When MgNiSn3 [C2/m] is calculated with r2SCAN, the abs(CQ) for Ni is 3.19 MHz and the max. NQR freq. (Ni) is 1.60 MHz.

We ran r2SCAN on Y6AsP3S2 [C2/m] and found that its abs(CQ) for S is 0.829 MHz and its max. NQR freq. (S) is 0.425 MHz.

When CsAuS2 [P4/mbm] is calculated with r2SCAN+rVV10, the abs(CQ) for S is 29.6 MHz and the max. NQR freq. (S) is 14.9 MHz.

We ran r2SCAN on TiTaCo [Fmmm] and found that its abs(CQ) for Ta is 1528 MHz, its max. NQR freq. (Ta) is 325 MHz, its Vzz(Co) is 2.39 ×10²¹ V/m², its EFG asymmetry parameter η at the Co site is 0.63, its abs(CQ) for Co is 24.3 MHz and its max. NQR freq. (Co) is 4.99 MHz.